Computed values

compound & case & method & remark & impurity-induced excess boundary resistance (resistance × area) [fΩ m²] & specific resistance [fΩ m²] & mean probability of electron backscattering at the interface [%] & conductance per area from the Landauer formula [×10¹⁵ S/m²] \\
\hline
Ag-doped Σ11(113)[1-10] symmetric tilt grain boundary in bcc Mo & substitutional solute on the Mo site, 3.04 atoms nm⁻² & PBEsol + Landauer transport & the same calculation in r2SCAN missed its lab check on pure metals' clean boundaries; may not be converged & 0.208 & 1.03 & 56.3 & 0.5495 \\